PBEsol on r2SCAN geometries run on cubic BN (boron nitride) (space group F-43m), recoiling B atom, 51.4 eV transferred to an atom coordinated to 4 N, single event, 184 atoms per cell, 0 K, initial momentum along [1 1 0.17], 28° off the direction to a bonded atom, B lying 2.5 Å downrange at a lateral offset of 0.3 Å (remark: not checked against measurements) finished: stored energy E_stored of the displacement damage after structural relaxation = 14.05 eV